We ran r²SCAN on Cr2Ni6Pd (space group C2/m) and found that its mean Cr Bader volume is 9.8 Å³, its mean Ni Bader volume is 11.4 Å³ and its mean Pd Bader volume is 15.2 Å³.
We ran r²SCAN on Fe₂B₇ (space group Pbam) and found that its mean Fe Bader volume is 8.4 Å³ and its mean B Bader volume is 6.8 Å³.
We ran r²SCAN on PbY₃O₆ (space group R3̄) and found that its mean Pb Bader volume is 17.9 Å³, its mean Y Bader volume is 13.3 Å³ and its mean O Bader volume is 16.1 Å³.
When Zr₃NiIr₂GaAl₂ (space group Amm2) is calculated with r²SCAN, the mean Zr Bader volume is 13.4 Å³, the mean Ni Bader volume is 21.7 Å³, the mean Ir Bader volume is 27.2 Å³, the mean Ga Bader volume is 16.2 Å³ and the mean Al Bader volume is 9.2 Å³.
When YNi₄Zn (space group F4̄3m) is calculated with r²SCAN, the mean Y Bader volume is 13.3 Å³, the mean Ni Bader volume is 13.2 Å³ and the mean Zn Bader volume is 14.1 Å³.
We ran r²SCAN on Cr₂RuSe₄ (space group P1̄) and found that its mean Cr Bader volume is 10.1 Å³, its mean Ru Bader volume is 15.2 Å³ and its mean Se Bader volume is 27.3 Å³.
When CrMnRuSn (space group F-43m) is calculated with r²SCAN, the mean Cr Bader volume is 12.5 Å³, the mean Mn Bader volume is 12.1 Å³, the mean Ru Bader volume is 19.1 Å³ and the mean Sn Bader volume is 18.0 Å³.
We ran r²SCAN on LaMnCoGe₂ (space group I4̄m2) and found that its mean La Bader volume is 21.6 Å³, its mean Mn Bader volume is 13.5 Å³, its mean Co Bader volume is 15.1 Å³ and its mean Ge Bader volume is 21.0 Å³.
When K2CrF6 (space group P63mc) is calculated with r2SCAN+U, the mean K Bader volume is 18.4 Å³, the mean Cr Bader volume is 6.3 Å³ and the mean F Bader volume is 14.5 Å³.
We ran r2SCAN+rVV10 on HgSb2 (space group I41/amd) and found that its mean Hg Bader volume is 25.7 Å³ and its mean Sb Bader volume is 27.2 Å³.
When TiCo2Ga5 (space group I4/mmm) is calculated with r²SCAN, the mean Ti Bader volume is 11.2 Å³, the mean Co Bader volume is 12.0 Å³ and the mean Ga Bader volume is 14.7 Å³.
We ran r2SCAN+U on SrLa₂Mn₂O₇ (space group I4mm) and found that its mean Sr Bader volume is 16.2 Å³, its mean La Bader volume is 18.0 Å³, its mean Mn Bader volume is 7.3 Å³ and its mean O Bader volume is 12.6 Å³.
When TlInHfF₆ (space group P4₂nm) is calculated with r²SCAN, the mean Tl Bader volume is 34.4 Å³, the mean In Bader volume is 33.5 Å³, the mean Hf Bader volume is 9.8 Å³ and the mean F Bader volume is 17.6 Å³.
We ran r2SCAN+U on Ni3Sn(PO4)4 (space group Pm) and found that its mean Ni Bader volume is 8.5 Å³, its mean Sn Bader volume is 9.8 Å³, its mean P Bader volume is 2.8 Å³ and its mean O Bader volume is 13.7 Å³.
When beta-gallium sesquioxide (space group C2/m) is calculated with r²SCAN, the mean Ga Bader volume is 7.8 Å³ and the mean O Bader volume is 12.3 Å³.
When GdBi2O4F (space group P4/mmm) is calculated with r²SCAN, the mean Gd Bader volume is 13.7 Å³, the mean Bi Bader volume is 20.5 Å³, the mean O Bader volume is 13.1 Å³ and the mean F Bader volume is 18.5 Å³.